Calculated properties

## tantalum cluster (n = 6) on a bare ZrN(100) substrate, lowest heaped or upright form
r2SCAN+rVV10 results
remark: the program warned about an electronic state
shortest Ta-Ta distance in the cluster: 2.54 Å
minimum distance to surface N atoms: 2.09 Å
net Bader charge of the cluster: 0.01 e
total Hirshfeld spin moment of the cluster: 1.4 μ_B
binding energy of the cluster to the surface, relative to the free cluster in the same frozen geometry (positive if bound): 13.88 eV

## tantalum cluster (n = 6) on a bare RuAl(110) substrate, lowest flat-lying form
DFT (PBEsol) results
shortest Ta-Ta distance in the cluster: 2.59 Å
minimum distance to surface Ru atoms: 2.30 Å
net Bader charge of the cluster: 1.22 e
total Hirshfeld spin moment of the cluster: 0.0 μ_B
binding energy of the cluster to the surface, relative to the free cluster in the same frozen geometry (positive if bound): 26.38 eV